First-principles data

At the PBEsol+DMFT level, Hf$_2$VS$_2$Se$_4$ in P$\bar{3}$m1 (+0.8% strain applied along the [0001] axis) shows a largest long-lived d-shell local moment in the paramagnetic state of 0.988 Bohr magnetons, a largest instantaneous d-shell magnetic moment of 1.990 Bohr magnetons and a quasiparticle mass enhancement of 1.955.
At the HSE06 level, SnC2N2Se2 in P-1 (on the lattice of SnC2N2S2) shows a calculated minimum direct energy gap of 2.835 eV.
According to r2SCAN, AgAlTe$_2$ in Pna2$_1$ has a m$_h$* (harmonic average over directions) of 0.372 m_0.
According to HSE06, CoIr5Si3 in I-4m2 (remark: doubtful) has a V/N of 14.5 Å³/atom.
At the HSE06 level, DyLi2Pb in Fm-3m shows a magnetic moment of 1.02 μ_B/atom.
At the PBEsol level, CdS in P6$_3$mc shows a CBM effective mass of 0.11 m_0. In the lab, CdS (hexagonal, P63mc) shows an electron mass of 0.21 m_e.
At the rVV10 level, C$_5$H$_3$I$_2$N in Fmm2 shows a formation energy per atom of -0.02 eV/atom.
At the HSE06 level, Li$_2$MgY$_3$S$_6$ in C2/m (under +0.75% shear between [001] and [010]) shows a calculated band gap of 0.00 eV.